Calculated properties

MACE-MPA-0 (machine-learned potential) gives tetragonal ZnAgY$_4$ (#123) (remark: without LO-TO splitting) an ω$_{max}$(Γ) of 134 cm⁻¹.
LAK predicts that orthorhombic ordered Zn$_{0.25}$Cd$_{0.75}$Se$_{0.25}$Te$_{0.75}$ (#38) (remark: doubtful: it includes the strain energy of another functional's geometry) has a formation energy of -0.65 eV per atom.
DFT (LDA) gives Al5Pt4Mn (P4/mmm) a net spin moment of 0.18 μB per atom.
DFT (r2SCAN) gives vacancy-ordered double perovskite Rb2SeBr6 (Fm-3m) (-1.2% uniaxial strain along [111]) (remark: doubtful) a hole effective mass m$_h$* harmonically averaged over directions of 1.109 m_0.
DD-RSH-CAM gives monoclinic ZnCdMg$_4$S$_6$ (#10) a calculated band gap of 2.99 eV.
SevenNet-l3i5 (machine-learned potential) gives monoclinic Ga$_3$Rh$_2$Mg$_2$ (#12) (remark: doubtful: it relaxed to a cell whose proportions differ from the given one's by over 8%) a lowest Γ-point phonon frequency excluding acoustic modes (imaginary reported as negative) of 74.76 cm⁻¹.
PET-MAD-S 1.6 (machine-learned potential) gives InTiPt6 (P4/mmm) a Voigt–Reuss–Hill shear modulus of 77.90 GPa, a modulus of elasticity (Hill average) of 204.2 GPa, an elastic constant C$_{11}$ of 270.9 GPa, an elastic constant C$_{12}$ of 134.8 GPa, an elastic constant C$_{13}$ of 134.7 GPa and an elastic constant C$_{33}$ of 265.6 GPa.
DFT-PBEsol predicts that monoclinic C$_{10}$H$_8$I$_2$N$_2$Pd (#15) has a calculated band gap of 1.47 eV.
hybrid DFT (HSE06) predicts that tetragonal ZrGeO$_4$ (#125) (+1% biaxial strain in the (001) plane) (remark: doubtful) has a hole effective mass m$_h$* harmonically averaged over directions of 2.297 m_0.
DFT (r2SCAN) gives Na2AlNiO4 (P2/m) (at 6 GPa) (remark: not the ground state) a net spin moment of 0.00 μB per atom.
DFT (r2SCAN) gives monoclinic HgSn$_2$Mg$_2$Te$_5$ (#8) an electronic DOS in a window of about ±0.2 eV centered on the Fermi energy of 0.275 states/eV per atom.
PET-MAD-S 1.6 (machine-learned potential) predicts that SrW2O6 (C2/m) has a lowest Γ-point phonon frequency excluding acoustic modes (imaginary reported as negative) of 83.74 cm⁻¹.
DFT-PBEsol gives ZnSnCl6 (P312) a density of 3.718 g/cm^3, an avg. NN distance r$_{NN}$ of 2.465 angstrom, a cell length a of 6.047 angstrom, a unit-cell parameter c of 5.597 angstrom and a mean distance between the zinc site and the 6 closest atoms of 2.465 angstrom.
vdW-DF-C09 gives hexagonal SnCuSr (#194) (remark: doubtful: it relaxed to a cell whose proportions differ from the given one's by over 8%) an elastic constant C$_{33}$ of 38.85 GPa, an elastic constant C$_{44}$ of 32.38 GPa, a ν (Hill average) of 0.278, a longitudinal wave velocity of the polycrystalline aggregate of 3.650 km s⁻¹, an isotropic aggregate V$_S$ of 2.022 km s⁻¹ and a Debye temperature from elastic wave velocities of 228.0 K.
HSE06+D3(BJ) gives C2H6N10O2 (P-1) (remark: without LO-TO splitting) an ω$_{max}$(Γ) of 3031 cm⁻¹.
DFT (r2SCAN) predicts that rhombohedral Mn$_2$O$_3$ (#148) (-1% biaxial strain in the (0001) plane) (remark: without LO-TO splitting) has an ω$_{max}$(Γ) of 608 cm⁻¹.
WC gives monoclinic In$_3$YLa$_2$S$_6$ (#12) (+2.25% biaxial strain in the (010) plane) (remark: doubtful) a conduction-band effective mass of 0.92 m_0.
DFT (r2SCAN) gives monoclinic K$_2$SiS$_3$ (#12) a conduction-band effective mass of 0.84 m_0.
SevenNet-0 (machine-learned potential) predicts that In4GaN4Bi (R3m) has an elastic constant C$_{44}$ of 13.07 GPa, a ν (Hill average) of 0.361, a longitudinal wave velocity of the polycrystalline aggregate of 3.655 km s⁻¹, an isotropic aggregate V$_S$ of 1.705 km s⁻¹ and a Debye temperature from elastic wave velocities of 215.5 K.
DFT-PBEsol predicts that tetragonal Ni$_2$TaZrSi$_4$ (#99) has a formation energy of -0.66 eV per atom.
r2SCAN+rVV10 predicts that monoclinic ReV$_2$S$_6$ (#8) has an electronic DOS in a window of about ±0.2 eV centered on the Fermi energy of 0.409 states/eV per atom.
MACE-MPA-0+D3(BJ) (machine-learned potential) gives Sr2ZrPbO6 (Pmna) an atomic volume of 14.6 Å³ per atom.
hybrid DFT (HSE06) gives rhombohedral Mg$_4$KSb$_3$ (#166) a calculated band gap of 1.18 eV.
DFT-PBEsol predicts that rhombohedral YNaK$_2$Cl$_6$ (#148) (+3% biaxial strain in the (0001) plane, other dimensions held) has a median photon energy of the optical transitions of 9.127 eV, a ΔE vs. the undeformed cell of 4.846 meV atom⁻¹ and a direction-averaged in-plane stress σ$_{ip}$ (positive for tension) of 1.268 GPa.